CdHgSTe (R3m), +3% biaxial strain in the (0001) plane; r2SCAN; average volume per atom: 32 A^3/atom
SrYCo4C4 (F222, #22), -3% equibiaxial strain in (001); PBEsol; unit-cell parameter a: 5.628 Å; b lattice parameter: 8.376 Å; c-axis lattice parameter: 9.261 Å; ρ: 7.004 g/cm³; average distance from each atom to its closest neighbor: 2.037 Å; smallest first-neighbour distance of carbon: 1.868 Å
BaH2GeO4 (I-42d, #122); r2SCAN; formation energy: -2.0 eV per atom
MoSTe (P3m1, #156), +1% equibiaxial strain in (0001); rev-vdW-DF2; density of states N(E) averaged over approximately E_F ± 0.4 eV: 0.126 states/eV per atom
Cu3AsS3 (R3c); PET-MAD-S 1.6 (machine-learned potential); C44: 18.85 GPa
ZrSiC2 (P3m1, #156); PET-OMat-S (machine-learned potential); C44: 14.61 GPa; Hill-averaged Poisson ratio: 0.361
ordered TlGaSe0.5Te1.5 (Fmm2, #42), uniaxial strain ∥ [100]: -1.5%; GLLB-SC; computed smallest direct gap: 0.870 eV
calcium iodide (Pnnm, #58); PBE0; computed bandgap energy: 5.3 eV [measured: CaI2 (P-3m1): band gap 6.0 eV]